Simulation summary

Na2HfI6 (R-3) | r2SCAN+rVV10 shifted to the HSE06 gap | onset of direct absorption at 1 per μm: 3.18 eV | theoretical onset above band gap: 0.09 eV | onset of direct absorption at 10 per μm: 3.39 eV | direct absorption at 589 nm: 0.00 per μm | efficiency of an ideal solar cell 0.5 μm thick by direct absorption: 2.9 %